* K3TaSeTe3 [R3m]: PET-OMat-S (machine-learned potential) enthalpy of formation -0.9 eV per atom